Computed values

## bare Ru(0001) versus methylated amorphous SiO2 (SiOCH model) with 2.8 Si-CH3 per nm² and 1.4 OH per nm², initial uptake of tricarbonyl(trimethylenemethane)ruthenium after the inhibitor 1,3-dimethylimidazol-2-ylidene (100 Pa; a layer with a one-molecule gap in each cell wherever it stays), precursor partial pressure 10 Pa
transition-state theory on r2SCAN+rVV10 (no better than guessing on published processes) results
remark: this method missed its lab check on sticking probabilities; first steps on ideal surfaces, not a film's selectivity; one patch of a glass that a learned potential made; the limits are for a further step that takes 1 s or no time; the slab may have a lower form; this approach missed its lab check on selectivity; uptake on Ru(0001) is rough; uptake on SiOCH may be too low
lower limit of log10 of the uptake-rate ratio Ru(0001)/SiOCH at 250 °C: 4.8
lower limit of log10 of the uptake-rate ratio Ru(0001)/SiOCH at 350 °C: 3.9
upper limit of log10 of the uptake rate on Ru(0001) over that on SiOCH at 250 °C: 6.2
upper limit of log10 of the uptake rate on Ru(0001) over that on SiOCH at 350 °C: 7.3

## Pd_Te point defect in suspended monolayer 2H-MoTe2
r2SCAN+rVV10 results
remark: such values missed their lab check
charge-state transition level (0/−) referenced to the VBM: 1.11 eV
charge-state transition level (0/−) under the CBM: 0.06 eV
vacuum-referenced (0/-1) charge transition level: -3.96 eV
charge-state transition level (−/2−) referenced to the VBM: 1.72 eV
charge-state transition level (−/2−) under the CBM: -0.55 eV
vacuum-referenced (-1/-2) charge transition level: -3.36 eV

## Si in Fd-3m, Hf on Si's site at the coherent twin boundary on (111), charge 0, relative to its site in the bulk
HSE06 on r2SCAN geometries (VASP) results
remark: not checked against measurements; a lower structure may be missing
E_seg (hexagonal stacking, 1.2 Å from the fault midplane): -0.047 eV
site energy at 2.0 Å from the fault center (cubic stacking): -0.347 eV

## gas-phase reaction AlEt3(PH3) → AlEt3 + PH3
CCSD(T)//PBE0-D3(BJ) results
bond dissociation enthalpy at 298 K: 44.9 kJ/mol

## t-HfO2 (space group P42/nmc) with 12.5% Mo on the cation sublattice and 6.25% compensating cation vacancies per cation site, zero pressure, one Hf26Mo4O64 SQS
DFT (LDA) results
remark: not checked against measurements; the tetragonal cell is distorted, and is tetragonal only on average
shortest pseudocubic lattice parameter: 4.990 angstrom
intermediate pseudocubic lattice parameter: 5.019 angstrom
longest pseudocubic axis: 5.156 angstrom

## H-terminated 4H-SiC(0001) (one H per surface Si atom), aniline adsorbed, 0.98 nm² slab cell, gas phase at 10 Pa
transition-state theory on optB88-vdW//r2SCAN+rVV10 results
remark: not checked against measurements; on the hexagonally stacked one of this polytype's two terraces
log10 of the equilibrium fractional coverage of the molecular (non-dissociated) precursor state at 250 °C, ignoring its reactions: -7.5

## clean Ru(0001), tricarbonyl(trimethylenemethane)ruthenium adsorbed on a full inhibitor layer of methanethiol (bound by MeSH → CH3S* + ½ H2; 6.3 per nm²), lateral cell area: 1.57 nm²
optB88-vdW//r2SCAN+rVV10 results
remark: not checked against measurements
E_ads of the molecule (negative = bound): -0.40 eV

## amorphous InGaZnO4 of low density (5.53 g/cm³), In atom (with a share of the trapped electrons; neighbours O at 2.17, 2.18, 2.18 and 2.24 Å; nearest metal Ga at 2.62 Å; 3.84 Å from the defect) at interstitial H (charge -1; as a hydroxyl; nearest metals Ga at 2.6 Å, Ga at 2.7 Å, Zn at 2.8 Å, In at 2.9 Å and In at 3.0 Å)
LAK ΔSCF on r2SCAN geometries results
remark: not checked against measurements; a learned potential made the glass; metals trap two of the electrons, and in HSE06 such forms are almost never as stable as charge +1; includes a lasting rearrangement of the glass; without the cell's charged background, about 0.2 eV higher per unit of positive charge
core-electron binding energy shift ΔCEBE of In 3d from the In mean in the defect-free film: -0.39 eV

## gas-phase dissociative electron attachment e⁻ + Zr(vinyl)Cl3 → Zr(vinyl)Cl2 + Cl⁻
r2SCAN-D4//ωB97X-D3(BJ) results
remark: not checked against measurements
thermodynamic threshold (T = 0 K): 1.36 eV

## YAl3N4 in Cm, As on the Al site (AsAl), ordered compound, not a random alloy, Wyckoff site 2a, 4 × N at d_avg = 1.96 Å
r2SCAN with HSE06 band edges results
ZPL energy for electron capture by the +1 charge state: 2.10 eV
lattice relaxation energy for electron capture by the +1 charge state: 0.92 eV
mean phonon energy of the q → q − 1 electron-capture transition with q = +1: 59 meV
HR factor S, lower limit (e⁻ capture, charge state +1): 15.7
classical energy barrier to non-radiative electron capture by the defect in charge state +1: 0.37 eV
emission bandwidth at 300 K for electron capture by a center of charge +1: 0.61 eV

## COS on an amorphous SiO2 film surface with [OH] = 4.1 nm⁻², 0.69 intact molecules per nm²
RPBE-D3//r2SCAN+rVV10 results
remark: the same calculation in r2SCAN+rVV10 missed its lab check; one small patch, and a learned potential made the glass; the surface is metastable, as it has a lower form
adsorption energy (negative if bound): -0.44 eV

## lanthanum-doped wurtzite GaN (8.33% of cation sites), (0001) film, εxx = εyy = 0%, single SQS cell (Ga44La4N48), single ferroelectric domain
r2SCAN+rVV10 results
remark: not checked against measurements
piezoelectric constant e33: 0.92 C m⁻²
piezoelectric constant e31: -0.48 C m⁻²
piezoelectric constant e15: -0.38 C m⁻²
effective piezoelectric stress coefficient e31,f of a clamped film: -0.77 C m⁻²

## a shorted capacitor of wurtzite Al0.67Sc0.33N (0001) between W(110) electrodes, 6 cation planes thick, ordered alloy with zigzag chains of the rarer cation, bcc W strained to fit the film, abrupt single-domain model
HSE06 band edges on the r2SCAN+rVV10 line-up results
remark: this method missed its lab check; the film is so thin that its interfaces distort its middle
electron Schottky barrier height with polarization pointing away from the interface: 1.23 eV
n-type Schottky barrier with polarisation pointing towards the interface: 1.84 eV
φBp at the interface where P points from the electrode into the film: 3.00 eV
hole injection barrier at the electrode to which the polarization points: 2.38 eV

## gas-phase dissociative electron attachment e⁻ + AsH(OMe) → AsH + OCH3⁻
r2SCAN-D4//ωB97X-D3(BJ) results
remark: not checked against measurements
thermodynamic threshold (T = 0 K): 1.26 eV

## gaseous BaO⁻, doublet, anion of: barium monoxide
ωB97X-D3(BJ) results
r(Ba-O): 1.963 angstrom

## TiN(111) ending in a complete oxygen layer at the would-be nitrogen sites, with every third O atom bonded to H, bis(cyclopentadienyl)dimethylhafnium adsorbed, lateral cell area: 0.93 nm²
rev-vdW-DF2//r2SCAN+rVV10 results
remark: not checked against measurements
E_ads of the molecule (negative = bound): -0.86 eV